Computed values

HgGa2Se2 (space group R-3m, No. 166), (0001)-oriented surface by band alignment in G0W0 (on r2SCAN's bands) => G0W0 ionization potential 6.33 eV, depth of the G0W0 quasiparticle conduction band edge below the vacuum level 4.23 eV, one-shot GW hole barrier ΔEv from GaAs for the most stable surface 0.59 eV, minimum carrier injection barrier from GaAs in G0W0 -0.07 eV, G₀W₀ CBO vs. GaAs at the lowest-energy facet -0.07 eV
Ca3V2O7 (space group Cmc21) by HSE06, on the structure from r2SCAN+U => optical permittivity ε_opt 4.98
AuAsN2 (space group I-42d, No. 122) by r2SCAN => ΔHf 0.80 eV per atom
Cd2GeTe4 (space group I-4, No. 82) by G0W0 from r2SCAN (with r2SCAN's spin-orbit coupling added) => theoretical Eg^dir (G0W0+SOC) 1.22 eV, theoretical ΔEg (direct minus fundamental, SOC-corrected G0W0) 0.00 eV
CuPtSbS2 (space group Cmc21, No. 36) by HSE06+D3 => mean atomic volume 18.2 Å³ per atom
La3Al2Sn2 (space group Immm, No. 71) by r2SCAN => bulk elastic modulus 60 GPa
CrSnSe3 (space group R-3, No. 148) by r2SCAN+rVV10 => exfoliation energy 22.2 meV Å⁻², exfoliation energy E_exf (dispersion term omitted) 6.64 meV Å⁻²
monoclinic ZrO2 by r2SCAN => elongation of the equilibrium crystal shape 1.05, flatness of the crystal's equilibrium form 1.12, dominant facet family's share of the equilibrium crystal shape (ECS) area 47 %, ⟨γ⟩_Wulff 1.291 J/m^2, ΔEf (5 nm particle) -3.614 eV per atom, sphericity (Wulff construction) 0.89; vs lab value: mean surface energy = 2.9 J/m² (monoclinic, surface enthalpy, hydrated surface, averaged over facets, calorimetry on nanoparticles)